Simulation summary

Q: What does HSE06 on r2SCAN geometries give for an O atom (bonded to 2 Ga and 2 Zn at 1.89 to 2.10 Å) in low-density a-InGaZnO₄ (ρ = 5.24 g/cm³) (pristine, quenched model 2) (remark: such values missed their lab check; a learned potential made the glass)?
A: The ¹⁷O C_Q is -3.17 MHz.